Simulation summary

| Formula | Symmetry | Theory | Average of the 7 shortest interatomic distances from the Ca site [angstrom] |
|---|---|---|---|
| Ca2TeO5 | C2/c | DFT (PBEsol) | 2.436 |